We ran EAM (force field) on PtAg2Au2 (P2/m) (1 + 1 superlattice) and found that its GH is 36.60 GPa, its VRH-averaged elastic modulus E is 101.6 GPa, its VRH Poisson's ratio is 0.388, its longitudinal acoustic velocity (polycrystalline average) is 3.494 km/s, its polycrystalline transverse sound velocity is 1.494 km/s and its elastic Debye temperature θD is 198.2 K.

When AgAuYTlO4 (P3m1) (1 + 1 superlattice) is calculated with SevenNet-0 (machine-learned potential), the GH is 19.40 GPa, the VRH-averaged elastic modulus E is 54.44 GPa and the highest Γ-point phonon frequency of the simulation cell is 633.9 cm⁻¹.

We ran MACE-MPA-0 (machine-learned potential) on Hf2Mo2CN3 (P3m1, No. 156) and found that its GH is 111.4 GPa, its VRH-averaged elastic modulus E is 292.8 GPa, its elastic modulus C11 is 405.1 GPa, its elastic modulus C12 is 174.0 GPa, its elastic modulus C13 is 169.8 GPa and its elastic modulus C33 is 550.9 GPa.

We ran PET-OMAD-S (machine-learned potential) on Al4P2AsSb (Cm, No. 8) and found that its GH is 34.07 GPa, its VRH-averaged elastic modulus E is 87.74 GPa and its highest Γ-point phonon frequency of the simulation cell is 412.4 cm⁻¹.